Ta$_{2}$ThO$_{7}$ [No. 12], electrons by HSE06+SOC -> (PF/τ)_max (300 K) 9.0 ×10¹⁰ W/(m K² s), (PF/τ)_max (600 K) 18 ×10¹⁰ W/(m K² s), (PF/τ)_max (900 K) 26 ×10¹⁰ W/(m K² s)
HfMgBi$_{2}$O$_{6}$ [No. 146], electrons by r²SCAN+SOC -> 900 K Seebeck coefficient when doped to 1e+18 carriers per cubic centimeter -701 uV/K, 900 K Seebeck coefficient when doped to 1e+19 carriers per cubic centimeter -503 uV/K, 900 K Seebeck coefficient when doped to 1e+20 carriers per cubic centimeter -307 uV/K, 900 K Seebeck coefficient when doped to 1e+21 carriers per cubic centimeter -128 uV/K
TiSrF$_{6}$ [No. 225], holes by HSE06+SOC (remark: The holes are so heavy that they may hop rather than move in bands, which the calculation assumes) -> 300 K Seebeck coefficient when doped to 1e+18 carriers per cubic centimeter 850 uV/K, 300 K Seebeck coefficient when doped to 1e+19 carriers per cubic centimeter 651 uV/K, 300 K Seebeck coefficient when doped to 1e+20 carriers per cubic centimeter 453 uV/K, 300 K Seebeck coefficient when doped to 1e+21 carriers per cubic centimeter 255 uV/K
LiCu2O2 [Pnma] by r²SCAN and HSE06 -> wavenumber of the most intense infrared band 430 cm⁻¹, absolute infrared intensity of the most intense band 741 km/mol, ΣI_IR 2270 km/mol, highest infrared-active longitudinal optical mode frequency 654 cm⁻¹
TaLaCa$_{2}$O$_{6}$ [No. 7] by r²SCAN -> average Ca vibrational frequency ω$_{av}$ 226 cm⁻¹, average La vibrational frequency ω$_{av}$ 129 cm⁻¹, average Ta vibrational frequency ω$_{av}$ 175 cm⁻¹, average O vibrational frequency ω$_{av}$ 397 cm⁻¹
HfCu$_{2}$Te$_{3}$ [No. 12] by r²SCAN -> optical dielectric constant 13.8, ε$_{ionic}$ 4.06, refractive index 3.71, Δn 0.847, below-bandgap Fresnel reflectance 0.331, α$_{e}$ 29.1 Å³ per formula unit
BaSe3 [P-421m] by r²SCAN+SOC (remark: The undoped crystal's own electrons and holes change the coefficient by 10 μV/K or more up to 10¹⁸ per cm³ at 900 K, and the second set's often at heavier doping and lower temperature too. Those values hang on the gap, and on giving electrons and holes the same relaxation time. r2SCAN usually makes a gap too narrow. HSE06 gives these bands a gap of 1.85 eV) -> intrinsic electrical conductivity divided by the relaxation time at 900 K 0.0038 ×10¹⁸ per Ω m s
Pb$_{2}$Te$_{3}$ [No. 15] by r²SCAN+SOC (remark: The undoped crystal's own electrons and holes change the coefficient by 10 μV/K or more up to 10¹⁸ per cm³ at 300 K, up to 10¹⁹ at 600 K and up to 10²⁰ at 900 K, and the second set's often at heavier doping and lower temperature too. Those values hang on the gap, and on giving electrons and holes the same relaxation time. r2SCAN usually makes a gap too narrow. HSE06 gives these bands a gap of 0.42 eV) -> undoped thermopower S at 300 K with relaxation time inversely proportional to the DOS -142 uV/K, undoped thermopower S at 600 K with relaxation time inversely proportional to the DOS -94 uV/K, undoped thermopower S at 900 K with relaxation time inversely proportional to the DOS -52 uV/K
BaPdO3 [P63cm] by r²SCAN -> C$_{11}$ 122 GPa, C$_{12}$ 49.4 GPa, C$_{13}$ 37.1 GPa, C$_{33}$ 212 GPa, C$_{44}$ 28.1 GPa
NbMnMg$_{2}$O$_{6}$ [No. 1], temperature: 300 K by r²SCAN+U -> κ$_{L}$ ∥ a (within one 100 nm grain) 5.5 W/m-K, lattice thermal conductivity κ$_{L}$ of an individual 100 nm crystallite along the b axis 5.1 W/m-K, grain-interior phonon thermal conductivity parallel to c at 100 nm grain size 5.5 W/m-K
spinel Mg$_{2}$SiO$_{4}$, holes by HSE06+SOC -> 900 K Seebeck coefficient when doped to 1e+18 carriers per cubic centimeter 930 uV/K, 900 K Seebeck coefficient when doped to 1e+19 carriers per cubic centimeter 732 uV/K, 900 K Seebeck coefficient when doped to 1e+20 carriers per cubic centimeter 533 uV/K, 900 K Seebeck coefficient when doped to 1e+21 carriers per cubic centimeter 335 uV/K
tetragonal Tm$_{2}$Ge$_{2}$O$_{7}$, temperature: 600 K by r²SCAN -> 50% thermal conductivity accumulation frequency at 100 nm grain size 57 cm⁻¹, 90% thermal conductivity accumulation frequency at 100 nm grain size 123 cm⁻¹
BiSrS$_{2}$F [No. 129], electrons by r²SCAN+SOC (remark: The undoped crystal's own electrons and holes change the coefficient by 10 μV/K or more up to 10¹⁸ per cm³ at 600 K and up to 10¹⁹ at 900 K, and the second set's often at heavier doping and lower temperature too. Those values hang on the gap, and on giving electrons and holes the same relaxation time. r2SCAN usually makes a gap too narrow. HSE06 gives these bands a gap of 0.70 eV) -> 900 K Seebeck coefficient when doped to 1e+18 carriers per cubic centimeter -148 uV/K, 900 K Seebeck coefficient when doped to 1e+19 carriers per cubic centimeter -277 uV/K, 900 K Seebeck coefficient when doped to 1e+20 carriers per cubic centimeter -182 uV/K, 900 K Seebeck coefficient when doped to 1e+21 carriers per cubic centimeter -61 uV/K
Si$_{2}$TeSe$_{3}$ [No. 8] by r²SCAN+SOC -> intrinsic carrier concentration n$_{i}$ at T = 900 K 1.2e+16 per cm³
Zn$_{2}$MgS$_{3}$ [No. 44], temperature: 600 K by r²SCAN -> size of cubic forces relative to harmonic forces in per cent for classical thermal motion 29, percent of heat-carrying phonon scattering due to four-phonon processes 17, percentage contribution of tunneling to thermal conductivity 3
GaCs$_{3}$Se$_{3}$ [No. 14], temperature: 300 K by r²SCAN+rVV10 -> a-axis lattice thermal conductivity 0.29 W/m-K, b-direction phonon thermal conductivity k$_{ph}$ 0.25 W/m-K, c-axis phonon thermal conductivity k$_{ph}$ 0.28 W/m-K